First-principles data

AM05 run on Ga₄SiGe₃O₁₄ (R-3m) finished: theoretical band gap = 1.2 eV